Task: estimate the PBEsol ΔSCF on r2SCAN+rVV10 geometries result for a surface F atom (bonded to Hf; 0.5 Å below the adsorbate-free surface's top heavy atom) beside intact adsorbed CF3COOH on HfO₂(-111) (monoclinic, fluorinated, F coverage 18.3 nm⁻²) (adsorbate coverage of 0.76 per nm²) (remark: its lab check passed, but had no case like this; the surface is metastable, as it has a lower form; a bond of the surface opens).
Answer: F 1s core-level binding energy (CLBE, from the surface's pre-adsorption vacuum level, aligned to one measured peak) 691.06 eV

Task: estimate the DFT (PBEsol) result for CrSi2 in P6222 (C40 structure, in tension along [10-10], other stresses relaxed) (remark: the same calculation in r2SCAN missed its lab check).
Answer: ideal tensile strength σ_ideal at the first Cauchy stress maximum 25.6 GPa

Q: What does harmonic transition-state theory on RPBE//rev-vdW-DF2 give for the reaction NH₃* + F* → NH₂* + HF* on Al-terminated Ni₂Al₃(10-11)?
A: The log10 of the reverse rate constant in s⁻¹ at 300 °C, per site at unit coverages is 9.4.

Q: What does PBEsol (partly with r2SCAN force constants) + T-matrix and Boltzmann transport give for Co_Si in zinc-blende GeSi (ordered supercell, q = 0, 1 unpaired e⁻, 1×10²⁰ defects/cm³, 300 K, RTA solution of the BTE) (remark: the same calculation in r2SCAN missed its lab check; leaves out scattering by the defect's spin or reorientation; rough, as its electronic state depends on the k-points; the real, disordered material conducts heat much less well)?
A: The upper cutoff frequency for 50% of the cumulative phonon thermal conductivity is 1.6 THz and the phonon mean free path Λ corresponding to a normalized cumulative thermal conductivity of 50% is 130 nm.

Task: estimate the optB88-vdW//rev-vdW-DF2 result for adsorbed (CH₃)₃CNH₂ on Rh(111) with preadsorbed Cl at 6.0 atoms/nm² (cell cross-section 1.01 nm^2) (remark: the same calculation in rev-vdW-DF2 missed its lab check on clean surfaces).
Answer: adsorption energy E_ads (negative = bound) -1.39 eV and change in adsorption energy relative to the clean surface (positive = weaker binding) 0.12 eV

Task: estimate the HISS result for a threefold-coordinated Ge with a dangling bond, bonded to two Ge and one Si, near the interface of SiO₂ on strain-relaxed Si₀.₂₅Ge₀.₇₅(001) (0.5 Å into the Si0.25Ge0.75 from interface 2, total charge 0, reaction: Ge-H + H2O → Ge-OH + H2) (remark: one path at one site in one model; the products have a lower arrangement; not checked against measurements).
Answer: Ea,rev 1.10 eV and reaction energy 1.10 eV

Task: estimate the rev-vdW-DF2 result for atomic P on the Ru(10-10) surface (1.4 P atoms/nm², most stable site) (remark: this method missed its lab check on pure metals).
Answer: reaction energy ΔE of PH₃(g) → P(ads) + 3/2 H₂(g) (ΔE < 0 exothermic) -2.66 eV

Q: What does HSE06 on r2SCAN geometries give for an O atom (bonded to 3 Ga at 1.85 to 1.92 Å) in amorphous Ga-Zn mixed oxide with a molar Ga-to-Zn ratio of 5:1 (quenched structure 6, no defects) (remark: such values missed their lab check; a learned potential made the glass)?
A: The oxygen-17 quadrupolar coupling C_Q is 5.59 MHz.

Task: estimate the r2SCAN-D4//ωB97X-D3(BJ) result for the entrance-channel complex of the gas-phase Hf(OH)₂I₂ + H₂O → Hf(OH)₃I + HI protolysis (multiplicity: singlet) (remark: not checked against measurements).
Answer: H(298 K) − ΣH(free reactants, 298 K) -66.1 kJ/mol

Q: What does r2SCAN-D4//ωB97X-D3(BJ) give for the formation of RhH(CH₂CHCH₂)(GeH₃)(CO)₂ from Rh(CH₂CHCH₂)(CO)₂ and GeH₄ by gas-phase oxidative addition (remark: the same calculation in ωB97M-V missed its lab check on activation energies; part of the path wasn't followed, so the barrier may be higher)?
A: The enthalpy of activation at 298 K measured from the separated reactants along the singlet path is 1.2 kJ/mol.

Task: estimate the RPBE//rev-vdW-DF2 result for NH₃* → NH₂* + H* on Cp-precovered Ir(111) (1.2 Cp/nm²) (cell cross-section 1.61 nm^2) (remark: the clean surface's cell may differ in width).
Answer: change in transition-state energy from the clean surface, with both energies relative to the gas 0.15 eV

Q: What does r2SCAN meta-GGA give for a gallium vacancy near the interface of SiO₂ with the two polar faces of GaN (3.9 Å into the GaN from interface 2 (N-face (000-1) GaN against SiO₂), site bonded to 4 N) (remark: one site in one model; shallow levels aren't counted; the defect moves or rebonds away from this site)?
A: The thermodynamically stable charge state for EF at the GaN valence band maximum is 3 e and the equilibrium charge state with EF at the conduction band edge of GaN is -3 e.

Q: What does r2SCAN meta-GGA give for Bᵢ in tungsten in Pm-3n (most favorable position, B 7-fold coordinated by W) (remark: rough, from a coarse k-mesh)?
A: The Ω_rel is 8.4 Å³.

Task: estimate the rev-vdW-DF2 result for the aluminum acetylacetonate species Al(acac)(CH₃)₂ on Mo(111) (acac: acetylacetonate).
Answer: ΔZPE of adsorption -0.12 eV, Bader charge on the adsorbate (net) -1.19 e and ΔΦ upon adsorption (1 adsorbate per 1.55 nm²) -0.44 eV

Task: estimate the ωB97M-V/SMD//B3LYP-D4 result for the aqueous cleavage of the Mo-N bond of MoO2(OH)-NHMoO2OH (a cluster model of the oxidised surface of a nitride of Mo) by H3PO4 (3 further explicit waters, etchant at 1 mol/L, a path on which the metal first binds the new group) (remark: this method missed its lab check; no saddle was found, so a constrained structure stands in for it; includes the metal's uptake of water; the metal may hold too few waters; forms with a further bridge, which can be much lower, were left out).
Answer: free energy at 25 °C of the third activated complex (cleavage of the Mo-N bond) with the separated reactants taken as zero -20.6 kJ/mol

Q: What does PBEsol ΔSCF on r2SCAN geometries give for the O_N-Y_Al complex in wurtzite aluminum nitride (charge +1, atom: Y with 4 N at 2.14 to 2.87 Å and 1 O at 2.19 Å, part of the defect) (remark: such values missed their lab check, which had only other elements)?
A: The ΔEB(Y 3d) relative to Y_Al (q = 0) is 1.06 eV.